Simulation summary

Task: estimate the optB88-vdW result for triclinic In3Au6BiSb2 (P1) (remark: doubtful: it includes the strain energy of another functional's geometry).
Answer: energy of mixing from InAu2Sb and InAu2Bi in the Pm structure 2.724 meV/atom